First-principles data

According to LAK, Ba₂FeTaO₆ (P4/mmm, no. 123) (strained +3% in shear between [001] and [110]) has a density of states within about 0.2 eV of the Fermi energy of 0.089 states/eV per atom, a spin polarization near the Fermi level of -42.61 % and a maximum local spin moment of 4.100 Bohr magnetons.
According to LAK, Co2SiGe (Pmc21) has a calculated band gap of 0.00 eV.
When Ag (Fm-3m) is measured, the shear modulus is 28 GPa (fcc), the Young's modulus is 76 GPa (fcc), the C11 is 124 GPa (fcc, 298 K), the C12 is 93 GPa (single crystal, 300 K), the C44 is 46.1 GPa (A1, single crystal, 298 K, adiabatic) and the Poisson's ratio is 0.367 (fcc). According to GFN1-xTB (tight binding), face-centered cubic Ag has an isotropic shear modulus μ (Hill approximation) of 21.69 GPa, a VRH-averaged elastic modulus E of 61.17 GPa, an elastic tensor component C11 of 131.3 GPa, an elastic tensor component C12 of 104.0 GPa, an elastic tensor component C44 of 29.62 GPa and a ν (Hill average) of 0.410.
At the DFT-PBEsol level, ordered Ca₀.₅Sr₀.₅SnO₃ (P4/mmm, no. 123) (at p = 6 GPa) shows a calculated Eg (direct) of 2.963 eV.